DFT results

With DFT-r2SCAN, we obtain for In₇P₄Sb₃ (R3m) a density of 5.177 g/cm³, a mean distance to the nearest neighbour of 2.626 Å, a lattice constant a of 4.369 Å, a lattice constant c of 75.25 Å and a mean distance from the In site to its 4 nearest neighbours of 2.683 Å.
Calculations on BrClIY (P1̄) with DFT-PBEsol yield a density of 4.530 g/cm³, a mean distance to the nearest neighbour of 2.836 Å, a lattice constant a of 7.775 Å, a lattice constant b of 7.880 Å, a lattice constant c of 8.148 Å and a mean distance from the Y site to its 9 nearest neighbours of 3.026 Å.
With DFT-r2SCAN, we obtain for O₁₀Sb₃Sn₂ (C2/m) a density of 6.316 g/cm³, a mean distance to the nearest neighbour of 2.039 Å, a lattice constant c of 5.096 Å, a β of the conventional cell of 96.07 ° and a mean distance from the Sb site to its 4 nearest neighbours of 2.083 Å.
With DFT-r2SCAN, we obtain for GePtTi (P2₁/m) a density of 11.23 g/cm³, a mean distance to the nearest neighbour of 2.567 Å, a lattice constant a of 4.044 Å, a lattice constant b of 3.639 Å, a lattice constant c of 6.441 Å and a β of the conventional cell of 100.0 °.
Calculations on O₅SSc₂ (P1) (at a pressure of 5 GPa) with DFT-HSE06 yield a density of 3.606 g/cm³, a mean distance to the nearest neighbour of 1.791 Å and a mean distance from the Sc site to its first shell of neighbours of 2.135 Å.
With DFT-PBEsol, we obtain for Au₂CoNb (P4/mmm) a density of 14.69 g/cm³, a mean distance to the nearest neighbour of 2.677 Å, a lattice constant a of 3.786 Å, a lattice constant c of 4.303 Å and a mean distance from the Au site to its 12 nearest neighbours of 2.803 Å.
Calculations on wurtzite HgSe (P6₃mc) with DFT-r2SCAN yield a density of 7.845 g/cm³, a mean distance to the nearest neighbour of 2.676 Å, a lattice constant a of 4.372 Å, a lattice constant c of 7.150 Å and a shortest distance from Hg to another atom of 2.676 Å. Measurements on HgSe (tiemannite, F-43m) find a density of 8.239 g/cm³ (calculated from X-ray cell).
With DFT-PBEsol, we obtain for Co₅MgV₄ (P4/mmm) a density of 7.203 g/cm³, a mean distance to the nearest neighbour of 2.445 Å, a lattice constant a of 2.863 Å, a lattice constant c of 14.71 Å and a mean distance from the V site to its 8 nearest neighbours of 2.451 Å.